| Formula | Space group | Method | E_f [eV per atom] |
|---|---|---|---|
| Sr₂Ag₃Al₄Si (strontium silver aluminum silicide) | P4̄m2, No. 115 | DFT-r2SCAN | -0.26 |
| intermetallic LaScPt₂Ga₂ | P3̄m1, No. 164 | DFT-r2SCAN | -1.15 |
| intermetallic Nb₁₂Pt₃In | Pmmm, No. 47 | DFT-r2SCAN | -0.36 |
| Tl₃Sc₃USe₈ (thallium scandium uranium selenide) | R3̄m, No. 166 | r2SCAN+rVV10 | -1.46 |
| TiV2Ga2 | P4/mbm | DFT-r2SCAN | -0.29 |
| Y8Sn3GeTe4 | R-3m | r2SCAN+rVV10 | -1.32 |
| La₆BiSe₃S₂ | C2/m, No. 12 | r2SCAN+rVV10 | -2.13 |
| intermetallic ScZrAg₂ | P4mm, No. 99 | DFT-r2SCAN | -0.14 |